We ran r²SCAN+rVV10//rev-vdW-DF2 on SiH3Br on the (110) surface of molybdenum (remark: the same calculation in rev-vdW-DF2 missed its lab check; some starts fell apart, so it may be short-lived) and found that its ΔE_ads (negative for stable adsorption) is -2.87 eV and its reaction energy to form it from the gases SiH4, HBr and H2 is -3.65 eV.